Simulation summary

Formula & Symmetry & Functional & Enthalpy of formation [eV atom⁻¹] \\
\hline
Ba2GdUO6 & Fm-3m & r2SCAN+U & -3.5 \\
V3Tc2F14 & P-1 & r2SCAN+U & -2.7 \\